{"formula": "rock-salt AlN co-doped with 8.33 at.% Zn and 8.33 at.% Si (cation basis)", "case": "no applied stress, one SQS realization with cell contents Al40Zn4Si4N48", "xc": "r2SCAN", "remark": "the same calculation in r2SCAN+rVV10 missed its lab check", "E − E_wz [meV per formula unit]": 423.1}
{"formula": "gas-phase reaction MoCpEt(CO)3 + NH3 → MoCp(NH2)(CO)3 + C2H6", "xc": "transition-state theory on ωB97M(2)//PBE0-D3(BJ)", "remark": "not checked against measurements; the barrier from the reactants' complex may be much higher", "log10 of the pseudo-first-order rate coefficient (s⁻¹) at 200 °C under 100 Pa of the co-reactant": -23.2, "log10 of the pseudo-first-order rate coefficient (s⁻¹) at 300 °C under 100 Pa of the co-reactant": -18.6, "log10 of the pseudo-first-order rate coefficient (s⁻¹) at 400 °C under 100 Pa of the co-reactant": -15.4}
{"formula": "product complex of the gas-phase ligand exchange MoO2(acac)2 + Si2H6 → MoH(O)2(acac) + CH3C(O)CHC(CH3)OSiH2SiH3", "case": "singlet; acac: acetylacetonate", "xc": "ωB97X-D3(BJ)", "Si-O internuclear distance for the bond formed in going from reactants to products [Å]": 1.70, "Mayer bond order (MBO) of the Si–O bond created during the reaction": 1.08}
{"formula": "a-In–Ga–Zn–O with cation ratio In:Ga:Zn = 1:3:2", "case": "O atom (bonded to 2 In, 1 Ga and 1 Zn at 1.85 to 2.41 Å), melt-quench model no. 5, without defects", "xc": "r2SCAN", "remark": "such values missed their lab check; a learned potential made the glass", "¹⁷O NMR quadrupolar coupling parameter C_Q [MHz]": 2.63, "EFG tensor asymmetry": 0.49}
{"formula": "isolated slab with 5 metal-atom layers built from bulk P21/c HfO2 in the (111) orientation", "case": "uncapped, biaxial strain: +1.5%", "xc": "r2SCAN on r2SCAN+rVV10 geometries", "remark": "not checked against measurements", "surface formation energy (mean of both faces, relative to the equally strained crystal) [J/m2]": 1.55, "relative energy (unstrained monoclinic P21/c bulk taken as zero) [meV per cation]": 492.8, "parent-crystal energy at the film's strain, referenced to the bulk monoclinic P21/c phase at zero strain [meV per cation]": 9.9, "abs(E_vac(top face) − E_vac(bottom face)) [eV]": 0.00}
{"formula": "Heusler Cu2TiAl", "xc": "r2SCAN + Boltzmann transport with electron-phonon scattering", "remark": "this method missed its lab check", "resistivity due to electron-phonon scattering at 295 K [uOhm cm]": 15.5, "electron mean free path λ at 295 K, from the ρλ product and the phonon-limited resistivity [nm]": 7.42}
{"formula": "H2SO4 + Si(OH)3(NHSiH3) → SiH3(NH2) + Si(OH)3(OS(O)2(OH)) in aqueous solution", "case": "non-ionized species at 1 mol·L⁻¹ in pure water, solvent not modeled explicitly", "xc": "PBE0-D3(BJ)/SMD//B3LYP-D4", "remark": "checked against only a few measurements", "ΔG_rxn at 25 °C [kJ mol⁻¹]": -20.9}
{"formula": "a-In–Ga–Zn–O with cation ratio In:Ga:Zn = 3:1:1", "case": "O atom (bonded to 3 In and 1 Zn at 1.99 to 2.27 Å), melt-quench model no. 4, without defects", "xc": "HSE06 on r2SCAN geometries", "remark": "such values missed their lab check; a learned potential made the glass", "¹⁷O NMR quadrupolar coupling parameter C_Q [MHz]": -3.27}
{"formula": "the aqueous conversion of [Fe(CN)3(H2O)3]⁻ (octahedral, quintet, ligand bound by 3 C) to [Fe(CN)3(H2O)3]⁻ (octahedral, singlet, ligand bound by 3 C)", "case": "ligand, in any protonation state: cyanide", "xc": "LC-ωPBE-D3(BJ)/SMD//B3LYP-D4 with no outer waters", "remark": "not checked against measurements; a species may have a lower form", "standard-state Gibbs free energy change (25 °C) [kJ mol⁻¹]": 3.1}
{"formula": "regular Al-O bond near the a-Al2O3/a-InGa3Zn2O8 interface", "case": "1.9 Å into the amorphous Al2O3 from interface 1, total charge 0, reaction: Al-O + H2 → Al-H + H-O", "xc": "r2SCAN", "remark": "one path at one site in one model; the bonds that change differ from those named; not checked against measurements", "activation barrier in the forward direction [eV]": 0.87}
{"formula": "a-InGaZnO4 (low density, 5.53 g/cc)", "case": "O atom (bonded to 1 In, 1 Ga and 1 Zn; to 1 In, 1 Ga and 2 Zn without the defect; 3.10 Å from the defect) at an O vacancy holding one H (charge -1; as H on metal; the missing O was bonded to 1 In and 2 Zn; nearest metals Zn at 1.2 Å, In at 1.9 Å, Zn at 2.1 Å, Ga at 3.1 Å and Zn at 3.7 Å)", "xc": "HSE06 on r2SCAN geometries", "remark": "such values missed their lab check; a learned potential made the glass; metals trap two of the electrons, and in HSE06 such forms are almost never as stable as charge +1; includes a lasting rearrangement of the glass", "¹⁷O NMR quadrupolar coupling parameter C_Q [MHz]": 4.17}
{"formula": "a-In–Ga–Zn–O with cation ratio In:Ga:Zn = 4:1:1", "case": "In atom (bonded to 5 O; 2.73 Å from the defect) at interstitial H (charge -1; as a hydroxyl; nearest metals Ga at 2.4 Å, In at 2.6 Å, In at 2.7 Å, In at 2.8 Å and In at 3.2 Å)", "xc": "HSE06 on r2SCAN geometries", "remark": "such values missed their lab check, which had only other elements; a learned potential made the glass; metals trap two of the electrons, and in HSE06 such forms are almost never as stable as charge +1; includes a lasting rearrangement of the glass", "¹¹⁵In C_Q [MHz]": 282}
{"formula": "polar o-HfO2 co-doped on the cation sublattice with Al (12.5%) and Ta (12.5%)", "case": "no applied stress, one SQS realization with cell contents Hf24Al4Ta4O64", "xc": "r2SCAN+rVV10", "unit-cell volume per cation site [Å³]": 32.62, "mean displacement of the anions along the polar axis from the cubic fluorite positions [Å]": 0.213}
{"formula": "CH2=CHCN → CH2CCN + H (gas phase)", "case": "parent molecule: acrylonitrile", "xc": "r2SCAN-D4//ωB97X-D3(BJ)", "remark": "not checked against measurements", "bond dissociation energy at 0 K [eV]": 4.12}
{"formula": "aqueous cleavage of the Si-O bond of Si(OH)2-O in the ring Si(OH)2O(SiH2O)2 (a cluster model of strained SiO2) by water (helped by H3PO4)", "case": "3 added explicit waters, c(etchant) = 1 mol/L, along the associative path", "xc": "ωB97M-V/C-PCM//B3LYP-D4", "remark": "this method missed its lab check", "overall free-energy barrier ΔG‡ (25 °C, largest climb from the reactants or any earlier minimum) [kJ mol⁻¹]": 88.5, "log10(k_Eyring/s⁻¹) per bond at 25 °C with 1 mol/L etchant": -2.7}
{"formula": "dissociative attachment process e + SbHBr → H + SbBr⁻ in the gas phase", "xc": "r2SCAN-D4//ωB97X-D3(BJ)", "remark": "not checked against measurements", "0 K thermochemical limit for the reaction [eV]": 0.96}